orthorhombic SrCa₂Zn₂ (Cmmm) | DFT (r2SCAN) | interband imaginary permittivity ε″ at 3 eV 2.7 | interband imaginary permittivity ε″ at 5 eV 3.1
TaV6Mo5 (Cmmm) | DFT (r2SCAN) | interband imaginary permittivity ε″ at 3 eV 23 | interband imaginary permittivity ε″ at 5 eV 16
hexagonal DyRhBi (P6̄2m) | DFT (r2SCAN) | interband imaginary permittivity ε″ at 0.5 eV 25 | interband imaginary permittivity ε″ at 0.75 eV 38 | interband imaginary permittivity ε″ at 1 eV 20 | interband imaginary permittivity ε″ at 1.25 eV 19 | interband imaginary permittivity ε″ at 1.5 eV 20 | interband imaginary permittivity ε″ at 2 eV 13
orthorhombic La₂Au₃Sb (Fmmm) | DFT (r2SCAN) | interband imaginary permittivity ε″ at 3 eV 12 | interband imaginary permittivity ε″ at 5 eV 9.4
tetragonal LaY₂Ag (P4/mmm) | DFT (r2SCAN) | interband imaginary permittivity ε″ at 0.5 eV 64 | interband imaginary permittivity ε″ at 0.75 eV 47 | interband imaginary permittivity ε″ at 1 eV 32 | interband imaginary permittivity ε″ at 1.25 eV 32 | interband imaginary permittivity ε″ at 1.5 eV 26 | interband imaginary permittivity ε″ at 2 eV 17
CaPd3Sn (Cmcm) | DFT (r2SCAN) | interband imaginary permittivity ε″ at 3 eV 8.7 | interband imaginary permittivity ε″ at 5 eV 5.6
hexagonal Hf₄Ti₃ (P6₃/m) | DFT (r2SCAN) | interband imaginary permittivity ε″ at 0.5 eV 47 | interband imaginary permittivity ε″ at 0.75 eV 46 | interband imaginary permittivity ε″ at 1 eV 43 | interband imaginary permittivity ε″ at 1.25 eV 37 | interband imaginary permittivity ε″ at 1.5 eV 32 | interband imaginary permittivity ε″ at 2 eV 28
FePt (I41/amd) | DFT (r2SCAN) | interband imaginary permittivity ε″ at 3 eV 19 | interband imaginary permittivity ε″ at 5 eV 6.3
hexagonal LaPt₂Ga (P6₃/mmc) | DFT (r2SCAN) | interband imaginary permittivity ε″ at 0.5 eV 78 | interband imaginary permittivity ε″ at 0.75 eV 55 | interband imaginary permittivity ε″ at 1 eV 30 | interband imaginary permittivity ε″ at 1.25 eV 24 | interband imaginary permittivity ε″ at 1.5 eV 13 | interband imaginary permittivity ε″ at 2 eV 9.2
trigonal Zr₂Rh₃In (P3̄m1) | DFT (r2SCAN) | interband imaginary permittivity ε″ at 0.5 eV 69 | interband imaginary permittivity ε″ at 0.75 eV 32 | interband imaginary permittivity ε″ at 1 eV 19 | interband imaginary permittivity ε″ at 1.25 eV 16 | interband imaginary permittivity ε″ at 1.5 eV 15 | interband imaginary permittivity ε″ at 2 eV 12
tetragonal NbRh₅Ge (P4/mmm) | DFT (r2SCAN) | interband imaginary permittivity ε″ at 0.5 eV 62 | interband imaginary permittivity ε″ at 0.75 eV 46 | interband imaginary permittivity ε″ at 1 eV 38 | interband imaginary permittivity ε″ at 1.25 eV 34 | interband imaginary permittivity ε″ at 1.5 eV 24 | interband imaginary permittivity ε″ at 2 eV 25
cubic Ru₂ZnSn (Fm3̄m) | DFT (r2SCAN) | interband imaginary permittivity ε″ at 0.5 eV 30 | interband imaginary permittivity ε″ at 0.75 eV 12 | interband imaginary permittivity ε″ at 1 eV 4.5 | interband imaginary permittivity ε″ at 1.25 eV 2.7 | interband imaginary permittivity ε″ at 1.5 eV 3.1 | interband imaginary permittivity ε″ at 2 eV 9.5